Calculated properties

With r²SCAN, we obtain for the (11-1) surface of Ni4Au2Si7 [C2/m] (no spin) an electron work function of 4.97 eV.